1. ordered Hf0.5Ti0.5N [#187]: r2SCAN meta-GGA ab-plane ρ × λ 25.09 10⁻¹⁶ Ω m², c-axis resistivity–mean free path product 8.513 10⁻¹⁶ Ω m²
2. Ta2Ag [#164], with the lattice vectors of Mo2Ag: r2SCAN meta-GGA ab-plane ρ × λ 10.16 10⁻¹⁶ Ω m², c-axis resistivity–mean free path product 4.661 10⁻¹⁶ Ω m²